Simulation summary

| Crystal | System | Functional | Remark | Shortest distance from the molecule's Cl to the surface's Hf [Å] | Shortest distance from the molecule's Hf to the surface's O [Å] | Height of the precursor's Hf above the undisturbed layer's top heavy atom [Å] | Net Bader charge of the adsorbed molecule [e] |
|---|---|---|---|---|---|---|---|
| a-HfO2 with an OH site density of 6.7 sites/nm² | HfCl4 adsorbed on a full inhibitor layer of iodoethane (bound by EtI → C2H5* + I*; 1.7 per nm²), less one molecule per cell,, cell footprint 1.19 nm² | r2SCAN+rVV10 | one patch of a glass that a learned potential made | 2.71 | 1.97 | -2.0 | -0.19 |